First-principles data

According to PBEsol, rhombohedral Ni4CaO8 (R-3m, #166) (uniaxial strain ε = -1% along [0001]) has a minimum optical phonon frequency ω_min at the Γ point (imaginary modes negative) of 140.4 cm^-1.

At the PBEsol level, hexagonal Sn2GeSi (P-6m2, #187) shows a minimum optical phonon frequency ω_min at the Γ point (imaginary modes negative) of 34.69 cm^-1.

At the r2SCAN level, tetragonal Bi2MgSrRb2 (P-4m2, #115) shows a minimum optical phonon frequency ω_min at the Γ point (imaginary modes negative) of 43.71 cm^-1.

At the r2SCAN level, tetragonal AuNa2PO4 (I-42m, #121) (at the lattice parameters of Na2AgPO4) shows a minimum optical phonon frequency ω_min at the Γ point (imaginary modes negative) of -86.23 cm^-1, a one-third of the trace of the high-frequency dielectric tensor of 3.400 and a n_avg (long-wavelength limit, mean over directions) of 1.844.

According to r2SCAN, monoclinic AlGa2N2Sb (Cm, #8) has a minimum optical phonon frequency ω_min at the Γ point (imaginary modes negative) of 83.74 cm^-1.

According to PET-OMat-S+D3(BJ) (machine-learned potential), trigonal WAl2Ba3O9 (P-3m1, #164) has a minimum optical phonon frequency ω_min at the Γ point (imaginary modes negative) of 98.66 cm^-1.

According to r2SCAN+D3(BJ)-ATM, tetragonal AuLa2LiO2Se2 (P-4m2, #115) has a minimum optical phonon frequency ω_min at the Γ point (imaginary modes negative) of 23.18 cm^-1, a one-third of the trace of the high-frequency dielectric tensor of 6.852 and a n_avg (long-wavelength limit, mean over directions) of 2.618.

At the PET-OMat-S (machine-learned potential) level, hexagonal Al3Mo (P6_3/mmc, #194) shows a minimum optical phonon frequency ω_min at the Γ point (imaginary modes negative) of -109.4 cm^-1.